Simulation summary

Within rVV10, Sn_Se in 1T-Se₂V [P3̄m1] (1/18 substitution) is found to have a substitution energy of 0.96 eV.